Calculated properties

Task: estimate the harmonic transition-state theory on RPBE//rev-vdW-DF2 result for the reaction N2O* → N2* + O* on Rh(111) precovered with 9.9 O per nm² (1.01 nm² cell) (remark: the barrier may be far too high, as the path may not begin at the reactant's lowest pose; the layer rearranges into a higher form than its reference, and a lower one may exist; the search may have missed a lower arrangement of the layer).
Answer: log10 of the reaction probability per collision from the gas (300 °C, if the layer doesn't block it) -18.7

Task: estimate the harmonic transition-state theory on rev-vdW-DF2 result for the SiH3Cl* → SiH3* + Cl* elementary reaction on Si-terminated NbSi2 ((10-12) facet) with an Cl precoverage of 9.1 per nm² (slab cell with a surface area of 1.53 nm²) (remark: this method missed its lab check on clean surfaces' barriers; the layer has a lower arrangement that the search missed; the barrier may be too high, as the path starts above the reactants' lowest state; the surface itself rearranges; counts from the reactant's rearranged layer; the top may be too high, as its layer is in a higher form than the reactant's; the search may have missed a lower arrangement of the layer; may include a further rebuilding of the surface).
Answer: log10 of the reaction probability per collision from the gas (300 °C, if the layer doesn't block it) -23.5

Task: estimate the harmonic transition-state theory on optB88-vdW//rev-vdW-DF2 result for the reaction Ti(N(CH3)2)3(Cp)* → Ti(CH3NCH2)(N(CH3)2)2(Cp)* + H* on Si-terminated C54-TiSi2(111) precovered with 8.8 Cl per nm² (1.82 nm² cell) (remark: the same calculation in rev-vdW-DF2 missed its lab check on clean surfaces' barriers; the surface itself rearranges; counts from the reactant's rearranged layer; may include a further rebuilding of the surface; any barrier to entering the layer is left out; only an estimate, as no saddle converged; may be too fast, as any rise to the separated fragments isn't counted).
Answer: log10 of the reaction probability per collision from the gas (300 °C, if the layer doesn't block it) -1.0

Q: What does harmonic transition-state theory on RPBE//rev-vdW-DF2 give for the Si2H6* → 2 SiH3* step on MoSi2(112) (tetragonal, Si-terminated) at an Mo precoverage of 19.4 atoms per nm² (slab cell with a surface area of 1.24 nm²) (remark: the surface itself rearranges; the layer rearranges into a lower form than its reference; the path may rise further; only an estimate, as no saddle converged; further bonds break past the saddle)?
A: The log10 of the reaction probability per collision from the gas (300 °C) is 0.0.

Q: What does harmonic transition-state theory on rev-vdW-DF2 give for the reaction Ir(C2H4)2(Cp)* → Ir(cyclo[CCHCHCHCH])(C2H4)2* + H* on Ir(111) precovered with 5.6 CO per nm² (1.61 nm² cell) (remark: this method missed its lab check on clean surfaces' barriers; any barrier to entering the layer is left out; may be too fast, as any rise to the separated fragments isn't counted)?
A: The log10 of the reaction probability per collision from the gas (300 °C, if the layer doesn't block it) is -0.1.

Q: What does harmonic transition-state theory on r2SCAN+rVV10//rev-vdW-DF2 give for MoF5(ads) → MoF4(ads) + F(ads) on Si-terminated Mo3Si(110), CH3-precovered at 5.9 nm⁻² (slab cell with a surface area of 1.35 nm²) (remark: the same calculation in rev-vdW-DF2 missed its lab check on clean surfaces' barriers; the surface itself rearranges; the layer rearranges into a higher form than its reference, and a lower one may exist; may be too fast, as any rise to the separated fragments isn't counted; further bonds break past the saddle)?
A: The log10 of the reaction probability per collision from the gas (300 °C, if the layer doesn't block it) is 0.0.

Task: estimate the harmonic transition-state theory on optB88-vdW//rev-vdW-DF2 result for (CH3)3CNH2* → CH3C(CH2)(CH3)NH2* + H* on Ru(0001) at a DMBD precoverage of 1.3 nm⁻² (1.59 nm² cell, dmbd: 2,3-dimethylbutadiene) (remark: the same calculation in rev-vdW-DF2 missed its lab check on clean surfaces' barriers; any barrier to entering the layer is left out; may be too fast, as any rise to the separated fragments isn't counted).
Answer: log10 of the reaction probability per collision from the gas (300 °C, if the layer doesn't block it) -0.1

Task: estimate the harmonic transition-state theory on optB88-vdW//rev-vdW-DF2 result for H2O(ads) → OH(ads) + H(ads) on Mo(321) at a N(CH3)2 precoverage of 3.6 nm⁻² (slab cell with a surface area of 1.11 nm²) (remark: the same calculation in rev-vdW-DF2 missed its lab check on clean surfaces' barriers; any barrier to entering the layer is left out).
Answer: log10 of the reaction probability per collision from the gas (300 °C, if the layer doesn't block it) -0.3

Task: estimate the harmonic transition-state theory on RPBE//rev-vdW-DF2 result for SiHCl3* → SiCl3* + H* on Co/Si-terminated CoSi(100) with 3.4 preadsorbed CH2CHCH2 per nm² (slab cell with a surface area of 1.17 nm²) (remark: the layer rearranges into a higher form than its reference, and a lower one may exist; may be too fast, as any rise to the separated fragments isn't counted).
Answer: log10 of the reaction probability per collision from the gas (300 °C, if the layer doesn't block it) -14.7

Q: What does harmonic transition-state theory on rev-vdW-DF2 give for the reaction C2H2* → 2 CH* on Al-terminated θ-CuAl2(001) precovered with 5.5 N per nm² (slab cell with a surface area of 1.46 nm²) (remark: this method missed its lab check on clean surfaces' barriers; the barrier may be too high, as the path starts above the reactants' lowest state; the surface itself rearranges; the layer rearranges into a higher form than its reference, and a lower one may exist; any barrier to entering the layer is left out)?
A: The log10 of the reaction probability per collision from the gas (300 °C, if the layer doesn't block it) is 0.0.

Task: estimate the harmonic transition-state theory on RPBE//rev-vdW-DF2 result for the reaction Si2Cl6* → 2 SiCl3* on Si-terminated IrSi(011) (axes b < a < c) precovered with 7.6 Si per nm² (1.57 nm² cell) (remark: only an estimate, as no saddle converged; may be too fast, as any rise to the separated fragments isn't counted).
Answer: log10 of the reaction probability per collision from the gas (300 °C) -20.5

Q: What does harmonic transition-state theory on r2SCAN+rVV10//rev-vdW-DF2 give for the reaction Ni(dmap)2* → Ni(CH3N(CH3)CH2C(CH3)O)(dmap)* + H* on Ni/Si-terminated NiSi(111) precovered with 3.9 CH3 per nm² (1.54 nm² cell, dmap: 1-dimethylamino-2-propoxide) (remark: the same calculation in rev-vdW-DF2 missed its lab check on clean surfaces' barriers; the barrier may be far too high, as the path may not begin at the reactant's lowest pose; the layer rearranges into a higher form than its reference, and a lower one may exist; may be too fast, as any rise to the separated fragments isn't counted)?
A: The log10 of the reaction probability per collision from the gas (300 °C, if the layer doesn't block it) is -7.4.

Q: What does harmonic transition-state theory on rev-vdW-DF2 give for the reaction Al(CH3)2Cl* → Al(CH3)Cl* + CH3* on Al-terminated RuAl(100) precovered with 2.5 acac per nm² (1.61 nm² cell, acac: acetylacetonate) (remark: this method missed its lab check on clean surfaces' barriers; the saddle has no imaginary mode on a rigid slab; any barrier to entering the layer is left out; may be too fast, as any rise to the separated fragments isn't counted)?
A: The log10 of the reaction probability per collision from the gas (300 °C, if the layer doesn't block it) is -0.7.

Task: estimate the harmonic transition-state theory on optB88-vdW//rev-vdW-DF2 result for SiH3CH3* dissociation into SiH2CH3* and H* on Si-terminated TaSi2(10-12) with 6.5 preadsorbed I atoms per nm² (slab cell with a surface area of 1.53 nm²) (remark: the same calculation in rev-vdW-DF2 missed its lab check on clean surfaces' barriers; the barrier may be far too high, as the path may not begin at the reactant's lowest pose; the surface itself rearranges; the layer rearranges into a higher form than its reference, and a lower one may exist; the search may have missed a lower arrangement of the layer; the barrier may be far too high, as the top wasn't joined to the reactant; getting through the layer probably has a higher barrier; no saddle, as the path falls straight to the products).
Answer: log10 of the reaction probability per collision from the gas (300 °C, if the layer doesn't block it) -14.9

Task: estimate the harmonic transition-state theory on rev-vdW-DF2 result for the SiHCl3* → SiHCl2* + Cl* elementary reaction on Si-terminated CoSi2 ((111) facet) with an Cl precoverage of 9.0 per nm² (slab cell with a surface area of 1.12 nm²) (remark: this method missed its lab check on clean surfaces' barriers; the barrier may be too high, as the path starts above the reactants' lowest state; the saddle has no imaginary mode on a rigid slab; may include a further rebuilding of the surface; the saddle is mainly another motion than the bond's breaking).
Answer: log10 of the reaction probability per collision from the gas (300 °C, if the layer doesn't block it) -33.0

Q: What does harmonic transition-state theory on rev-vdW-DF2 give for the elementary step SiH3Cl* → SiH3* + Cl* on the Si termination of tetragonal WSi2(112) at 16.9 nm⁻² F precoverage (slab cell with a surface area of 1.24 nm²) (remark: this method missed its lab check on clean surfaces' barriers; the layer has a lower arrangement that the search missed; the surface itself rearranges; the layer rearranges into a higher form than its reference, and a lower one may exist; may include a further rebuilding of the surface)?
A: The log10 of the reaction probability per collision from the gas (300 °C, if the layer doesn't block it) is -38.0.

Task: estimate the harmonic transition-state theory on rev-vdW-DF2 result for the reaction Ni(CH2CHCH2)(Cp)* → Ni(CH2CHCH2)* + (Cp)* on Si-terminated NiSi2(111) precovered with 5.2 CH2CHCH2 per nm² (slab cell with a surface area of 1.15 nm²) (remark: this method missed its lab check on clean surfaces' barriers; counts from the reactant's rearranged layer; the top may be too high, as its layer is in a higher form than the reactant's; the search may have missed a lower arrangement of the layer; a lower path may have been missed; only an estimate, as no saddle converged; may be too fast, as any rise to the separated fragments isn't counted).
Answer: log10 of the reaction probability per collision from the gas (300 °C, if the layer doesn't block it) -36.9

Task: estimate the harmonic transition-state theory on optB88-vdW//rev-vdW-DF2 result for the reaction AlH3(N(CH3)3)* → AlH3* + N(CH3)3* on Al/Ir-terminated IrAl(110) precovered with 3.9 Al per nm² (1.02 nm² cell) (remark: the same calculation in rev-vdW-DF2 missed its lab check on clean surfaces' barriers; the barrier may be far too high, as the path may not begin at the reactant's lowest pose; only an estimate, as no saddle converged; may be too fast, as any rise to the separated fragments isn't counted).
Answer: log10 of the reaction probability per collision from the gas (300 °C) 0.0